compound, symmetry, case, functional, remark, surface energy per unit area [J/m^2]
La3NPBi, P2_1/m, "(010)-oriented surface, 8.6-Å-thick slab", optPBE-vdW, doubtful: it includes the strain energy of another functional's geometry, 0.97
Au3Ag2In, Pmmn, "(100) surface, 9.6 Å film", HISS, doubtful: it includes the strain energy of another functional's geometry, 0.80
MnCu2Al Heusler alloy, Fm-3m, "(110) surface, 6.2 Å film", DFT (r2SCAN), -, 1.58
FeCo3Ni3, P63/m, "(0001) surface, 10.0 Å film", DFT (PBEsol), -, 2.53